Computed values

## MgO [Fm-3m, #225], Ni-for-Mg substitution, charge 0, spin 1, about Oh symmetry
r2SCAN on HSE06 geometries results
total spin population on the Mg atoms: 0.01 electrons
total spin population on the Ni atoms: 1.66 electrons
total spin population on the O atoms: 0.33 electrons

## 4H-SiC, complex formed by an interstitial H atom and a vanadium-for-Si substitution, Si(k) site, total magnetization 1 μ_B (q = -1) and 2 μ_B (q = -2)
HSE06 results
remark: such barriers missed their lab check, and real ones can be far lower
electron capture barrier E_b (classical, CCD, initial charge state q = -1): 0.07 eV
E_b (Marcus), electron capture, q = -1: 0.07 eV

## reaction Zr(CH3)* → Zr* + CH3* on Al-terminated D023-ZrAl3(110)
RPBE//rev-vdW-DF2 results
remark: this method puts whole depositions too far uphill
reaction energy E_rxn, non-interacting separate adsorbates: 0.43 eV

## single W adatom on Al(111) with Ti in a quarter of its top layer
transition-state theory on r2SCAN+rVV10 results
remark: not checked against measurements; the added element's arrangement is assumed; the prefactor is assumed, and may be tenfold off
per-path rate constant for adatom exchange with a surface atom at 25 °C: 3e-07 s⁻¹
per-path rate constant for adatom exchange with a surface atom at 100 °C: 0.0021 s⁻¹
per-path rate constant for adatom exchange with a surface atom at 250 °C: 52 s⁻¹
per-path rate constant for adatom exchange with a surface atom at 400 °C: 14000 s⁻¹

## hydroxylated α-Al2O3(1-102), with 4.1 terminal OH and 4.1 bridging OH per nm², after replacing 8.2 OH per nm² by Cl, reaction OH(surface) + HCl(g) → Cl(surface) + H2O(g), 1.22 nm² supercell
r2SCAN+rVV10 results
remark: not checked against measurements; a rebuilt layer, which a real surface needn't reach; the starting surface has a lower form
average reaction energy from zero to this coverage: 0.30 eV
mean differential reaction energy over the coverage step from 5.8 per nm² to this coverage: 0.84 eV

## a-SiO2 with OH (reconstructed) + 4.1 HF nm⁻², recoil ejection of H2O from the surface, 1.45 nm² cell at 0 K, H2O (no covalent bonds to the surface, H highest) kicked as a whole along the outward normal
r2SCAN results
remark: not checked against measurements; a learned potential made the glass
rigid separation energy of neutral H2O from the surface (no atoms relaxed): 0.80 eV

## bare Ir(111), ordered monolayer of the thiol C12H23F3S (R-SH → RS* + ½ H2, R = 12,12,12-trifluorododecyl), 4.49 molecules per nm², 2 per cell
r2SCAN+rVV10 on rev-vdW-DF2 geometries results
remark: not checked against measurements
work function of the bare surface: 5.64 eV

## initially bare NbN(100), after adsorbing 10.3 H per nm², reaction 1/2 H2(g) → H(surface), 0.78 nm² cell
r2SCAN+rVV10 results
remark: not checked against measurements; a rebuilt layer, which a real surface needn't reach
average reaction energy from zero to this coverage: -0.12 eV
mean differential reaction energy over the coverage step from 7.7 per nm² to this coverage: -0.20 eV

## MgZnO2 (Pmc21) with 6.25% of the Mg sites occupied by Ta (1.3×10²¹ cm⁻³), ordered alloy, periodic array of neutral dopants, at the undoped r2SCAN lattice, site symmetry 1, no spin-orbit coupling
HSE06 on r2SCAN geometries results
remark: not checked against measurements; another form is close in energy, and other methods may prefer it
Fermi energy referenced to the CBM (RBA, dopant-free host, same electron density): 1.103 eV
rigid-band density of states at the Fermi level of the undoped host at the same electron concentration: 2.2e+21 per eV per cm³

## reactant complex of the gas-phase ligand exchange RhCl3 + Al(N(CH3)2)3 → Rh(N(CH3)2)Cl2 + Al(N(CH3)2)2Cl, S = 0
r2SCAN-D4//ωB97X-D3(BJ) results
remark: not checked against measurements; a ground state's spin is unsure
enthalpy minus the summed enthalpies of the isolated reactants, all at 298 K: -150.7 kJ/mol

## cassiterite (SnO2), Cr-for-Sn substitution, total magnetization (μB): 1 for q = +1, 2 for q = 0
r2SCAN results
remark: the spin is unsure; this method missed its lab check
ε(1+/0) − E_v: 0.22 eV
E_c − ε(1+/0): 1.56 eV

## the reaction Ni(PF3)2* → Ni(PF3)* + PF3* on Al-terminated Ni2Al3(10-11)
harmonic transition-state theory on r2SCAN+rVV10//rev-vdW-DF2 results
remark: the same calculation in rev-vdW-DF2 missed its lab check on barriers
base-10 logarithm of the forward reaction rate constant in s⁻¹ at 200 °C: -0.7
base-10 logarithm of the forward reaction rate constant in s⁻¹ at 300 °C: 1.7
base-10 logarithm of the forward reaction rate constant in s⁻¹ at 400 °C: 3.4

## the aqueous cleavage of the Ge-Si bond of GeH2-Si on an edge of a ten-atom cage cut from silicon and capped with H, as on a (100) face, with Si elsewhere (a cluster model of SiGe) by OH⁻, 3 further explicit waters, etchant at 1 mol/L, direct path with no adduct
ωB97M-V/SMD//B3LYP-D4 results
remark: this method missed its lab check; no saddle was found, so a constrained structure stands in for it
electronic energy of the first transition state relative to the separated reactants (Ge-O forms, Ge-Si breaks and H transfer): 24.8 kJ/mol

## AlHf [Cmcm, #63], complex formed by a vacant Al site and an interstitial C atom, in a hole beside the vacant site
LAK + defect scattering theory results
remark: not checked against measurements
average residual resistivity per at.% over crystal directions, dilute limit: 30.8 μΩ cm per at.%

## amorphous InGaZnO4 surface with 6.9 OH groups per nm², band of the antisymmetric W-F stretch of F bonded to W (the higher in wavenumber of 2 such; 2 modes per cell) at the reacting site after the step O-WF5* + H2O → O-WF4(OH)* + HF (earlier: WF6 binds at O-H and loses F as HF), 1.2 nm² surface cell
r2SCAN+rVV10 results
remark: such values missed their lab check in r2SCAN+rVV10; one small patch, and a learned potential made the glass; the product may have lower forms; less sure, as it couples to atoms that were held
harmonic band position averaged over modes with intensities as weights: 572 cm-1
harmonic frequency ω of the deuterated analog (D for H): 568 cm-1

## Cl adsorbed on clean Si(111)-2×2 (adatom and rest-atom structure), 5.2 atoms/nm², reaction Cl(g) → Cl(surface), 1.53 nm² supercell
r2SCAN+rVV10 results
remark: this method missed its lab check on metals; a rebuilt layer, which a real surface needn't reach
average reaction energy from zero to this coverage: -4.06 eV

## zinc blende GaP, complex formed by a Si-for-Ga substitution and a Si-for-Ga substitution, charge +1, spin 1/2, about C2v symmetry, nucleus: Ga with 4 P at 2.35 to 2.37 Å, 7.66 Å from the atom with the most spin, mean of 2 alike
HSE06 results
local spin population from Voronoi analysis: 0.015 electrons
atomic s spin population ρ_s (PAW sphere): 0.005 electrons
p-orbital spin population in the atom's PAW sphere: 0.005 electrons
atomic d spin population ρ_d (PAW sphere): 0.002 electrons

## F diffusion along the Σ7 (321)[-111] symmetric tilt grain boundary in bcc Mo
PBEsol results
remark: the same calculation in r2SCAN missed its lab check
total activation energy for diffusion along [-111]: 0.46 eV
total activation energy for diffusion along [1-45]: 2.61 eV
change in diffusion activation energy from bulk to boundary (direction of lowest activation energy): -0.19 eV
ΔQ + E_seg for the direction of lowest activation energy, with ΔQ = Q_gb − Q_bulk: -2.76 eV

## CH3O* → HCHO* + H* on the Al-terminated NiAl(100) surface
RPBE//rev-vdW-DF2 results
E_a from the adsorbed reactant: 1.41 eV

## (111)-oriented CoSi2 with a bare surface ending in the atomic planes Si, Co, Si, O atom (bonded to C, and to Si of the surface) of intact adsorbed Co2(CO)8, coverage = 0.91/nm2
r2SCAN ΔSCF on r2SCAN+rVV10 geometries results
remark: its lab check passed, but had no case like this; at best metastable, as a reacted form is lower
O 1s binding energy (referenced to the Fermi level, calibrated to one measured line): 531.71 eV

## a-In–Ga–Zn–O with cation ratio In:Ga:Zn = 1:1:2, O atom (bonded to 1 In and 3 Zn; 3.91 Å from the defect) at interstitial H (charge -1; as a hydroxyl; nearest metals Zn at 2.4 Å, Zn at 2.5 Å, Zn at 2.6 Å, Zn at 2.7 Å and In at 2.8 Å)
LAK on r2SCAN geometries results
remark: such values missed their lab check; a learned potential made the glass; it may ionize in a larger cell; metals trap two of the electrons, and in HSE06 such forms are almost never as stable as charge +1
oxygen-17 quadrupolar coupling C_Q: 3.89 MHz

## monoclinic Ga2O3, complex formed by a Sn-for-Ga substitution and a Be-for-Ga substitution, charge +1, spin 1/2, on the Ga site with 4 O at a mean 1.84 Å and the Ga site with 6 O at a mean 2.00 Å, about Cs symmetry, nucleus: Ga with 6 O at 1.92 to 2.10 Å, 2.1 Å from the atom with the most spin, mean of 2 alike
PBEsol on HSE06 geometries results
remark: the isotropic part lacks core polarization
⁶⁹Ga isotropic hyperfine coupling: -52.2 MHz
dipolar hyperfine coupling T(⁶⁹Ga) (A∥ = A_iso + 2T): -0.89 MHz

## the reaction SiH* → H* + Si* on Si/Ti-terminated Ti5Si3(0001)
optB88-vdW//rev-vdW-DF2 results
remark: not checked against measurements; the program warned about an electronic state
reaction energy E_rxn, non-interacting separate adsorbates: -0.88 eV

## anatase TiO2 co-doped with 1 Be and 2 Sb on Ti sites per 16 formula units, lowest-energy config. found, stress σ = 0, s.g. P1
r2SCAN+rVV10 results
remark: not checked against measurements
mean bond distance around Sb: 1.965 Å
shortest Sb–ligand distance: 1.906 Å
ECN of Sb: 6
maximum deviation of antimony from its ideal crystallographic position: 0.09 Å
mean bond distance around Ti: 1.943 Å
shortest Ti–ligand distance: 1.778 Å

## reaction MoH2Cp2* → MoHCp2* + H* on Mo/Si-terminated tetragonal MoSi2(110)
harmonic transition-state theory on rev-vdW-DF2 results
remark: this method missed its lab check on barriers
base-10 logarithm of the forward reaction rate constant in s⁻¹ at 200 °C: 9.6
base-10 logarithm of the forward reaction rate constant in s⁻¹ at 300 °C: 10.3
base-10 logarithm of the forward reaction rate constant in s⁻¹ at 400 °C: 10.7
log10 of the reverse rate constant in s⁻¹ at 300 °C, per site at unit coverages: 12.5
log₁₀ of the surface reaction probability per collision from the gas phase at 300 °C: 0.0

## Cu(100) (clean surface), ordered monolayer of the alcohol C10H5F17O (R-OH → RO* + ½ H2, R = 1H,1H,2H,2H-perfluorodecyl), coverage 3.16 molecules nm⁻², 1 per surface cell
rev-vdW-DF2 results
remark: not checked against measurements
ΔE_rxn per molecule (vs uncoated surface + gas, negative if favourable): -1.02 eV
grafting energy per unit area from the vapour onto the ungrafted surface (negative = favourable): -3.2 eV/nm²
work function of the bare surface: 4.81 eV

## ZrN [Fm-3m], in shear on (110) along [001], other stresses relaxed
PBEsol results
true shear stress τ at γ = 1.4%: 1.73 GPa
true shear stress τ at γ = 3.5%: 4.34 GPa
true shear stress τ at γ = 7%: 8.82 GPa
true shear stress τ at γ = 10.5%: 13.7 GPa
true shear stress τ at γ = 14%: 18.8 GPa
true shear stress τ at γ = 17.5%: 23.9 GPa

## TaSi2 [P6_222, #180], free-standing (0001) slab, 0.66 nm thick,, 3-layer slab at 300 K, current in the [11-20] direction
PBEsol on rescaled r2SCAN geometries results
remark: not checked against measurements
ballistic-limit G/W (chemical potential shift Δμ = -0.2 eV): 7.34 G₀/nm
ballistic-limit G/W (chemical potential shift Δμ = -0.1 eV): 7.45 G₀/nm
ballistic-limit G/W (chemical potential shift Δμ = +0.1 eV): 5.63 G₀/nm
ballistic-limit G/W (chemical potential shift Δμ = +0.2 eV): 5.43 G₀/nm

## Mg/Zr co-substituted wurtzite AlN with cation-site fractions of 8.33% Mg and 8.33% Zr, (0001)-oriented film at +1% epitaxial strain, biaxial, one Al40Mg4Zr4N48 special quasirandom structure, uniform switching through the hexagonal layered (h-BN-type) phase
PBEsol results
remark: not checked against measurements
energy barrier to polarisation reversal, ΔE_b: 222.9 meV per formula unit
energy of the switched state relative to the initial state, with the dopant sites unchanged: 2.3 meV per formula unit
spontaneous polarisation along c, taken as half the switched charge: 116.7 μC/cm²

## a-In–Ga–Zn–O with cation ratio In:Ga:Zn = 1:3:6, Zn atom (bonded to 4 O; 3.10 Å from the defect) at interstitial H (charge -1; as H on metal; nearest metals Zn at 1.6 Å, Zn at 1.8 Å, Ga at 2.5 Å, Zn at 3.1 Å and In at 3.2 Å)
HSE06 on r2SCAN geometries results
remark: such values missed their lab check; a learned potential made the glass; usually not the lowest form at this charge
⁶⁷Zn C_Q: 16.6 MHz

## amorphous HfO2 with 6.7 F atoms/nm², C atom (bonded to H, O and 2 C) of intact adsorbed iPrOH, coverage = 0.84/nm2
PBEsol ΔSCF on r2SCAN+rVV10 geometries results
remark: its lab check passed, but had no case like this; one small patch, and a learned potential made the glass; the surface is metastable, as it has a lower form; a bond of the surface opens
C 1s binding energy (referenced to the vacuum level of the adsorbate-free surface, calibrated to one measured line): 292.53 eV

## NH2/H-terminated GaN(10-10) (one NH2 per surface Ga, one H per surface N), etch step *Ga + *NH2 + HCl(g) + H2O(g) → *Ga-Cl + H2O(g) + NH3(g) (HCl turning NH2 into NH3, with H2O as the proton's relay), cell area 0.99 nm²
HSE06-D3(BJ)//r2SCAN+rVV10 results
remark: not checked against measurements; a higher saddle may lie on the way; a lower path may exist; the saddle covers only a later part of the step; the saddle covers only part of the step
E(TS) − E(adsorbed products): 1.06 eV